formula & space group & system & functional & result \\
\hline
CoThSi & I4$_{1}$md & - & DFT-PBEsol & net moment 0.00 μB/atom \\
AlOsNaH$_{6}$ & F$\bar{4}$3m & - & r²SCAN+rVV10 & energy of formation -0.16 eV/atom \\
Hg$_{2}$AuKH$_{2}$ & Immm & - & r²SCAN+rVV10 with independent particles and r²SCAN+rVV10's gap & electronic permittivity by independent particles 9.42; spread of the onset of absorption between polarisations 0.32 eV \\
TlOBr & Pmmn & - & r²SCAN+rVV10 & hole mass in the heaviest direction 5.84 mₑ; holes' distance to the next band at their edge 0.14 eV; electrons' least distance to the next band, among the states near their edge 2.31 eV; holes' least distance to the next band, among the states near their edge 0.00 eV; mean electron mass within the layers 0.21 mₑ \\
TiCdLi$_{2}$O$_{4}$ & I$\bar{4}$2m & - & DFT (r2SCAN) & net moment 0.00 μB/atom \\
TlIClF & P2$_{1}$/m & - & rev-vdW-DF2 & energy of formation -1.03 eV/atom \\
CaLi$_{4}$As$_{2}$ & P6$_{3}$/mmc & temperature: 600, doping: 20 & a constant relaxation time in r²SCAN with spin-orbit coupling & Seebeck coefficient with 10²⁰ electrons per cm³ at 600 K from the bands alone -266 μV/K; Seebeck coefficient with 10²⁰ holes per cm³ at 600 K from the bands alone 176 μV/K \\
MgRbPSe$_{4}$ & I222 & - & r²SCAN+rVV10 & density 3.51 g/cm³; energy above competing phases 43 meV/atom; cohesive energy 3.30 eV/atom \\